DFT results

BiSO₃F (P2₁/m), (110) face, 7.6 Å thick film | TASK | valence band maximum below the vacuum level: 6.41 eV
Sc₇Mg₇P₂Se₁₂ (P1), dopant pair: middle | r²SCAN (remark: doubtful: the reference from which the result counts may be unsound) | pair interaction energy E_int (negative values indicate attraction): 0.015 eV
baddeleyite-type ScOF | HSE03 | calculated minimum direct energy gap: 6.200 eV
TiZnN₂ (I4̄2d), neutral F interstitial defect, 40-site supercell | GGA-PBEsol (remark: doubtful) | M_tot per cell: 0.443 μ_B | maximum spin magnetic moment on a single atom: 0.037 μ_B